Calculated properties

Q: What does DFT (r2SCAN) give for orthorhombic potassium calcium fluoride (Pnma)?
A: The root-mean-square displacement of K along one axis at 298 K is 0.145 Å, the root-mean-square displacement of Ca along one axis at 298 K is 0.093 Å and the root-mean-square displacement of F along one axis at 298 K is 0.149 Å.

Task: estimate the DFT (r2SCAN) result for FLiBe (R-3).
Answer: root-mean-square displacement of Li along one axis at 298 K 0.127 Å, root-mean-square displacement of Be along one axis at 298 K 0.108 Å and root-mean-square displacement of F along one axis at 298 K 0.128 Å